Calculated properties

Crystal	Case	Functional	Remark	net number of Ni atoms deposited per unit area per cycle at 200 °C [atoms/nm²]
Ni growth on Ni(111) by thermal ALD, half-cycle A: NiCl2, half-cycle B: (CH3)2NNH2	doses: 10 Pa for 2 s then 100 Pa for 10 s, with 5 s purges	a mean-field microkinetic model on rev-vdW-DF2 (worse than guessing on published processes)	this model missed its lab check; growth may be false or begin too cold, as the functionals may put it too far downhill; no growth of Ni, with solid NiCl2 favoured; growth may be false, as a reactant would probably just condense	0.00